Computed values

Mg on Ga's site next to S on As's site in zinc-blende GaAs (space group F-43m) (charge 0, atom: As with 3 Ga at 2.42 to 2.43 Å and 1 Mg at 2.55 Å, 2.5 Å from the defect) was studied in HSE06 ΔSCF on r²SCAN geometries (remark: such values missed their lab check; one k-point can split like atoms by about 0.3 eV), where its As 3d BE shift vs. pristine crystal equals -0.44 eV.

Within r²SCAN ΔSCF on HSE06 geometries, an As atom (bonded to 1 Ga at 2.48 Å, 1 In at 2.69 Å and 1 Al at 2.73 Å; 2.3 Å from the defect's centre; 0.8 Å into the In0.5Ga0.5As from the interface) at an As dangling bond (backed by one Al, one Ga and one In) with added OH (charge -1; spin moment 1 μB; 0.1 Å into the In0.5Ga0.5As from the interface) in a stack of Al2O3/As-terminated In0.5Ga0.5As(001) (remark: atoms' shifts narrowly missed their lab check; one small model of the interface; the alloy is an ordered stand-in; the mean of any spin-split line; the passivant doesn't stay bonded at the defect; the defect has rebonded away from its first site) is found to have an As 3d core-level shift relative to the mean binding energy inside defect-free In0.5Ga0.5As of -0.37 eV.

An As–Si defect pair (AsGe–SiGe) in rutile germania (space group P4_2/mnm) (charge +1, atom: As with 6 O at 1.83 to 1.86 Å, part of the defect) was studied in r²SCAN ΔSCF (remark: such values missed their lab check), where its As 3d BE shift referenced to the arsenic-on-germanium defect with charge +1 equals -0.03 eV, its As 3d BE shift due to initial-state effects, relative to the As-on-Ge defect at q = +1 equals -0.03 eV and its final-state contribution to the As 3d core-level shift relative to As on the Ge site in charge state +1 equals 0.00 eV.

Within r²SCAN ΔSCF, a Be–vacancy defect pair (BeAl–VAs) in zinc blende aluminum arsenide (space group F-43m) (charge +2, atom: As with 1 Be at 2.21 Å and 3 Al at 2.45 to 2.48 Å, 2.2 Å from the defect) (remark: such values missed their lab check; one k-point can split like atoms by about 0.3 eV) is found to have an As 3d BE shift vs. pristine crystal of 0.39 eV, an initial-state term of ΔEB(As 3d) (defective minus perfect crystal) of 0.36 eV and a final-state term of the As 3d CLS (referenced to the defect-free bulk) of 0.03 eV.